Simulation summary

| Crystal | Symmetry | Case | Method | Remark | Result |
|---|---|---|---|---|---|
| Si2BP | I-42d | - | DFT-r2SCAN | - | magnetic moment 0.00 μB/atom |
| Y2Ru3Ir(20-25) surface | R-3m | - | DFT-r2SCAN | - | work function 3.49 eV |
| LiBaAgSnS4 | I-4 | - | r²SCAN+rVV10 | - | formation energy -1.20 eV/atom |
| Ca2As2O7 | Pnma | - | DFT-r2SCAN | - | magnetic moment 0.00 μB/atom |
| Fe3NiPt2 | C2/m | - | DFT-r2SCAN | - | density 12.94 g/cm³; energy above competing phases 68 meV/atom; cohesive energy 5.21 eV/atom; states at Fermi level 0.60 per eV per atom |
| bixbyite-type Sm2O3 | - | ion: H, by: interstitial, directions: 3 | r²SCAN (on a learned potential's structures, which DFT didn't relax again where its forces were small, with any size correction from that potential's own relaxations) | - | migration barrier for interstitial H in all three directions 0.91 eV |
| CoTaO4 | I41md | - | DFT-r2SCAN | - | shear modulus 119 GPa; Young's modulus 308 GPa |
| Li2ZrTeO6 | R3 | (01-12) surface | DFT-r2SCAN | may be polar | surface energy 1.44 J/m2 |
| K2OsO4 | I4/mmm | - | DFT-r2SCAN | - | volume 14.3 Å³/atom |
| NiCoCrNbO6 | R-3 | - | r²SCAN+rVV10 | - | shear modulus 74 GPa; Young's modulus 198 GPa |
| LiAu14Zn10In3 | P1 | temperature: 600 | PET-MAD, by classical dynamics at 300 K | - | linear thermal expansion at 300 K in dynamics under a universal potential 30.0 10⁻⁶/K |
| NaTaTe2 | P31m | - | DFT-HSE06 | - | computed band gap 0.85 eV |
| K3Sr5Ge4Ta4O24 | P-43m | - | DFT-r2SCAN | - | volume 11.8 Å³/atom |
| GdBi17Te17Se18S | Cm | - | r²SCAN+rVV10 | - | density 7.00 g/cm³; energy above competing phases 70 meV/atom; cohesive energy 2.97 eV/atom |
| Ag2HgSnTe4 | I-4 | - | r²SCAN+rVV10 | - | density 6.51 g/cm³; energy above competing phases 16 meV/atom; cohesive energy 2.71 eV/atom |
| periclase (MgO) | - | - | a search for surface states (r²SCAN) | - | computed reach of empty surface states into the gap 1.34 eV; computed reach of filled surface states into the gap 0.00 eV; computed part of the gap that surface states fill 1.34 eV |